First-principles data

C₁₂H₈O₁₄Sr₂ (P1̄, No. 2), n-type carriers
functional: HSE06+SOC
remark: The electrons are so heavy that they may hop rather than move in bands, which the calculation assumes
Seebeck coefficient S at T = 300 K and doping concentration 1e+18 cm⁻³: -714 uV/K
Seebeck coefficient S at T = 300 K and doping concentration 1e+19 cm⁻³: -515 uV/K
Seebeck coefficient S at T = 300 K and doping concentration 1e+20 cm⁻³: -316 uV/K
Seebeck coefficient S at T = 300 K and doping concentration 1e+21 cm⁻³: -110 uV/K

La₂Al₄O₉ (Pbam, No. 55), n-type carriers
functional: HSE06+SOC
Seebeck coefficient S at T = 300 K and doping concentration 1e+18 cm⁻³: -474 uV/K
Seebeck coefficient S at T = 300 K and doping concentration 1e+19 cm⁻³: -280 uV/K
Seebeck coefficient S at T = 300 K and doping concentration 1e+20 cm⁻³: -131 uV/K
Seebeck coefficient S at T = 300 K and doping concentration 1e+21 cm⁻³: -74 uV/K

Bi3O3(AsO4) (R3m), holes
functional: r2SCAN+SOC
Seebeck coefficient S at T = 300 K and doping concentration 1e+18 cm⁻³: 730 uV/K
Seebeck coefficient S at T = 300 K and doping concentration 1e+19 cm⁻³: 532 uV/K
Seebeck coefficient S at T = 300 K and doping concentration 1e+20 cm⁻³: 333 uV/K
Seebeck coefficient S at T = 300 K and doping concentration 1e+21 cm⁻³: 139 uV/K

NaCl-type cesium hydride, n-type carriers
functional: HSE06+SOC
Seebeck coefficient S at T = 300 K and doping concentration 1e+18 cm⁻³: -512 uV/K
Seebeck coefficient S at T = 300 K and doping concentration 1e+19 cm⁻³: -316 uV/K
Seebeck coefficient S at T = 300 K and doping concentration 1e+20 cm⁻³: -138 uV/K
Seebeck coefficient S at T = 300 K and doping concentration 1e+21 cm⁻³: -36 uV/K

Cu₂Te₂Se₅ (C2/m, No. 12), n-type carriers
functional: r2SCAN+SOC
remark: The undoped crystal's own electrons and holes change the coefficient by 10 μV/K or more up to 10²⁰ per cm³ at 300 K, up to 10²¹ at 600 K and up to 10²¹ at 900 K, and the second set's often at heavier doping and lower temperature too. Those values, of which some even have their sign reversed, hang on the overlap, and on giving electrons and holes the same relaxation time. r2SCAN can close a real gap
Seebeck coefficient S at T = 300 K and doping concentration 1e+18 cm⁻³: 18 uV/K
Seebeck coefficient S at T = 300 K and doping concentration 1e+19 cm⁻³: 17 uV/K
Seebeck coefficient S at T = 300 K and doping concentration 1e+20 cm⁻³: -1 uV/K
Seebeck coefficient S at T = 300 K and doping concentration 1e+21 cm⁻³: -33 uV/K

SrCaSn₂Te₄ (P2/m, No. 10), holes in the valence band
functional: HSE06+SOC
Seebeck coefficient S at T = 300 K and doping concentration 1e+18 cm⁻³: 324 uV/K
Seebeck coefficient S at T = 300 K and doping concentration 1e+19 cm⁻³: 149 uV/K
Seebeck coefficient S at T = 300 K and doping concentration 1e+20 cm⁻³: 62 uV/K
Seebeck coefficient S at T = 300 K and doping concentration 1e+21 cm⁻³: 35 uV/K

YZrF₇ (P2₁, No. 4), holes in the valence band
functional: r2SCAN+SOC
remark: The holes are so heavy that they may hop rather than move in bands, which the calculation assumes
Seebeck coefficient S at T = 300 K and doping concentration 1e+18 cm⁻³: 760 uV/K
Seebeck coefficient S at T = 300 K and doping concentration 1e+19 cm⁻³: 561 uV/K
Seebeck coefficient S at T = 300 K and doping concentration 1e+20 cm⁻³: 362 uV/K
Seebeck coefficient S at T = 300 K and doping concentration 1e+21 cm⁻³: 158 uV/K

RbNa₂BO₃ (Pmmn, No. 59), holes in the valence band
functional: r2SCAN+SOC
Seebeck coefficient S at T = 300 K and doping concentration 1e+18 cm⁻³: 653 uV/K
Seebeck coefficient S at T = 300 K and doping concentration 1e+19 cm⁻³: 456 uV/K
Seebeck coefficient S at T = 300 K and doping concentration 1e+20 cm⁻³: 263 uV/K
Seebeck coefficient S at T = 300 K and doping concentration 1e+21 cm⁻³: 106 uV/K

BaZrWO₆ (P3̄1c, No. 163), holes in the valence band
functional: HSE06+SOC
Seebeck coefficient S at T = 300 K and doping concentration 1e+18 cm⁻³: 524 uV/K
Seebeck coefficient S at T = 300 K and doping concentration 1e+19 cm⁻³: 328 uV/K
Seebeck coefficient S at T = 300 K and doping concentration 1e+20 cm⁻³: 154 uV/K
Seebeck coefficient S at T = 300 K and doping concentration 1e+21 cm⁻³: 76 uV/K

Y₃ScO₆ (R3̄, No. 148), n-type carriers
functional: HSE06+SOC
Seebeck coefficient S at T = 300 K and doping concentration 1e+18 cm⁻³: -406 uV/K
Seebeck coefficient S at T = 300 K and doping concentration 1e+19 cm⁻³: -215 uV/K
Seebeck coefficient S at T = 300 K and doping concentration 1e+20 cm⁻³: -79 uV/K
Seebeck coefficient S at T = 300 K and doping concentration 1e+21 cm⁻³: -46 uV/K

Ba₄As₂S (I4̄2d, No. 122), holes in the valence band
functional: HSE06+SOC
Seebeck coefficient S at T = 300 K and doping concentration 1e+18 cm⁻³: 542 uV/K
Seebeck coefficient S at T = 300 K and doping concentration 1e+19 cm⁻³: 352 uV/K
Seebeck coefficient S at T = 300 K and doping concentration 1e+20 cm⁻³: 186 uV/K
Seebeck coefficient S at T = 300 K and doping concentration 1e+21 cm⁻³: 39 uV/K

WMo₂Se₆ (P3m1, No. 156), holes in the valence band
functional: HSE06+SOC
Seebeck coefficient S at T = 300 K and doping concentration 1e+18 cm⁻³: 416 uV/K
Seebeck coefficient S at T = 300 K and doping concentration 1e+19 cm⁻³: 220 uV/K
Seebeck coefficient S at T = 300 K and doping concentration 1e+20 cm⁻³: 73 uV/K
Seebeck coefficient S at T = 300 K and doping concentration 1e+21 cm⁻³: 37 uV/K